The Hf_Sb defect in permingeatite (Cu3SbSe4) (site fraction 1/4) was studied in PET-OMAD-S (machine-learned potential), where its substitutional energy equals -2.46 eV.
Within r2SCAN+D3(BJ), Nb2VS6 (Cm, monoclinic) is found to have an E_form of -1.23 eV/atom.
FeNi5P (P4/mmm, tetragonal) was studied in GGA-PBEsol, where its cell length a equals 3.550 angstrom and its c-axis length equals 6.131 angstrom.
LaBiO2Se (P21/m) was studied in HSE, where its cell length a equals 6.840 angstrom, its cell length b equals 4.094 angstrom, its c-axis length equals 7.857 angstrom, its mass per unit volume equals 7.234 g/cm³, its mean nearest-neighbour distance equals 2.460 angstrom and its conventional unit cell angle β equals 106.8 °.
Within DFT-LDA, Hf2SnS6 (P-31m, trigonal) is found to have a hole effective mass mh* harmonically averaged over directions of 0.842 m₀.
Within r²SCAN, a (110) slab of ThAu2In (thickness of about 12 Å, with substitution of the outermost Au by Hg) is found to have a WF of 3.97 eV.
The (11-20) face of CaAlAsO (P6_3mc, hexagonal) (9.7 Å thick) was studied in DFT-LDA (remark: doubtful: it includes the strain energy of another functional's geometry), where its surface energy γ equals 0.95 J m-2.
Within BEEF-vdW, ZrNbZn6 (P4/mmm, tetragonal) is found to have a N(E) within ~0.4 eV of EF of 0.562 states/eV per atom.
Mg3Si2 (P43212) was studied in PET-MAD-S 1.6 (machine-learned potential), where its elastic constant C11 equals 52.60 GPa, its elastic constant C12 equals 55.08 GPa, its elastic constant C13 equals 55.02 GPa, its elastic constant C33 equals 91.37 GPa and its elastic constant C44 equals 27.80 GPa.
Within optB88-vdW, P substituting for Se (site 1 of 2) in YCu2BiO2Se2 (P4mm) (1 in 8) (remark: doubtful: it includes the strain energy of another functional's geometry) is found to have a substitutional energy of 0.94 eV.
Within GGA-PBEsol, the (10-11) surface of Ti3In2 (R-3m) (11.7 Å film) is found to have a WF of 4.18 eV.
Within GGA-PBEsol, the (11-20) face of GaAl3N2P2 (P3m1, trigonal) (3.5 Å thick) is found to have a surface energy γ of 0.50 J m-2.
A (110) film of HgZnS2 (about 8 Å thick (on the ordered crystal's own axes), with Se for the outermost S) was studied in HSE, where its calculated bandgap equals 2.38 eV.
The (1 1 0) face of Ba2Bi2S5 (C2/m, monoclinic) (9.7 Å thick) was studied in r²SCAN, where its EA equals 2.31 eV.
The (0 1 0) face of Cs2AgVS4 (Fddd, orthorhombic) (17.4 Å thick) was studied in HISS, where its calculated bandgap equals 2.24 eV.
The Sn_Bi defect in Ba2LuBiO6 (R-3, rhombohedral) (site fraction 1/4) was studied in r²SCAN, where its M_tot per cell equals 0.999 μ_B and its highest spin magnetic moment among all atomic sites equals 0.090 μ_B.
The (1 1 0) face of V3Al (P4/mmm, tetragonal) (10.8 Å thick) was studied in GGA-PBEsol, where its N(E) within ~0.2 eV of EF equals 0.936 states/eV per atom.
Within r2SCAN+D3(BJ), the (1 0 0) face of MgGa2GeO6 (C2/c, monoclinic) (8.3 Å thick) is found to have an EA of 4.46 eV.
Within r²SCAN, the (1 0 0) face of V4WRu (Cmmm, orthorhombic) (10.5 Å thick) is found to have a surface energy γ of 3.10 J m-2.
The Mg_Ti defect (8-fold site) in Ti5NiSb3 (P6_3/mcm, hexagonal) (site fraction 1/20) was studied in GGA-PBEsol, where its N(E) within ~0.4 eV of EF equals 0.767 states/eV per atom.
Within GGA-PBEsol, Y3Rh (Pnma) is found to have an E_form of -0.50 eV/atom.
The neutral V_Se defect (site 2 of 2) in RbCrSe2 (R3m, rhombohedral) (vs. pure elements, 28 atoms/cell) was studied in SCAN+rVV10 (remark: doubtful: it includes the strain energy of another functional's geometry), where its ΔEf equals 3.37 eV.
Within r²SCAN, Ta2Re2W3 (Cm, monoclinic) is found to have a volume of 16.1 Å^3/atom.
Within HSE, Cd substituting for Al in Ta4AlC3 (P63/mmc) (25% Cd) is found to have a N(E) within ~0.4 eV of EF of 0.236 states/eV per atom.